Simulation summary

Q: What does r2SCAN meta-GGA give for Nb₃Co₃Ni₁₇P₆ (R3m, rhombohedral)?
A: The calculated density is 8.25 g/cc, the E_compound − E_competing phases is 42 meV/atom, the cohesive energy is 5.02 eV atom⁻¹ and the total density of states (TDOS) at EF is 0.48 per eV per atom.

Q: What does r2SCAN meta-GGA give for Li₃FeMoO₅ (P1, triclinic)?
A: The calculated density is 4.74 g/cc, the E_compound − E_competing phases is 15 meV/atom and the cohesive energy is 5.00 eV atom⁻¹.

Task: estimate the r2SCAN meta-GGA result for KAgC₂ (P4/mmm, tetragonal).
Answer: calculated density 2.96 g/cc, E_compound − E_competing phases 345 meV/atom and cohesive energy 4.42 eV atom⁻¹

Q: What does r²SCAN+rVV10 give for Ag2AlBSe4 (I-4)?
A: The calculated density is 5.49 g/cc, the E_compound − E_competing phases is 33 meV/atom and the cohesive energy is 3.81 eV atom⁻¹.

Task: estimate the r²SCAN+rVV10 result for α-ZrNCl.
Answer: calculated density 3.96 g/cc, E_compound − E_competing phases 59 meV/atom and cohesive energy 6.16 eV atom⁻¹

Q: What does r²SCAN+rVV10 give for NaAlS₂ (I4̄2d, tetragonal)?
A: The calculated density is 2.14 g/cc, the E_compound − E_competing phases is -45 meV/atom and the cohesive energy is 4.17 eV atom⁻¹.

Task: estimate the r²SCAN+rVV10 result for YHI (R3̄m, rhombohedral).
Answer: calculated density 5.15 g/cc, E_compound − E_competing phases -40 meV/atom and total density of states (TDOS) at EF 0.11 per eV per atom

Task: estimate the r2SCAN meta-GGA result for La₃MgO (Pm3̄m, cubic).
Answer: calculated density 5.65 g/cc, E_compound − E_competing phases -36 meV/atom, cohesive energy 4.58 eV atom⁻¹ and total density of states (TDOS) at EF 0.71 per eV per atom